Calculated properties

Compound & Symmetry & Method & Result \\
\hline
BaSnAs (barium tin arsenide) & P4/nmm & r²SCAN+rVV10 & reflectance at a wavelength of 450 nm 29 %; reflectance at a wavelength of 550 nm 33 %; reflectance at a wavelength of 633 nm 43 %; reflectance at a wavelength of 650 nm 43 % \\
Hf$_3$Al$_4$C$_6$ (hafnium aluminum carbide) & R-3m & r²SCAN & wavelength of the dip in R(λ) 510 nm; reflectivity at the bottom of the spectral dip 24 % \\